DFT results

According to r2SCAN+rVV10, the reaction Si2H6(g) + H* → SiH3* + SiH4(g) (exchange with a surface group; the molecule's Si atom gives one of its own H atoms to the leaving group, and takes the surface's) at a surface Si atom at a step's edge on H-terminated Si(001)-(2×1) with nonrebonded SB steps (periodic surface cell, 4.73 nm²) has a Si-Si distance at the transition state (a bond that the reaction forms) of 3.06 Å, a Si-H distance at the transition state (a bond that the reaction forms, shorter of two) of 1.56 Å, a Si-H distance at the transition state (a bond that the reaction forms, longer of two) of 2.21 Å, a Si-Si distance at the transition state (a bond that the reaction breaks) of 2.61 Å, a Si-H distance at the transition state (a bond that the reaction breaks, shorter of two) of 1.52 Å and a Si-H distance at the transition state (a bond that the reaction breaks, longer of two) of 1.82 Å.